{"compound": "amorphous InGaZnO4 (a-InGaZnO4)", "system": "In atom (neighbours O at 2.08, 2.09, 2.17, 2.22, 2.25 and 2.29 Å; nearest metal Zn at 3.13 Å; 5.13 Å from the defect) at interstitial H (charge 0; as H on metal; nearest metals Zn at 1.7 Å, Zn at 1.7 Å, Ga at 3.1 Å, Ga at 3.2 Å and Zn at 3.4 Å)", "method": "HSE06 on r2SCAN geometries", "remark": "a learned potential made the glass; the structure isn't a minimum in HSE06; this form is never the stable one in HSE06", "spin-up minus spin-down s-electron count in the atomic PAW sphere [electrons]": -0.001, "p-electron spin moment of the atom within its PAW sphere [electrons]": 0.000, "d-orbital spin population in the atom's PAW sphere [electrons]": 0.001}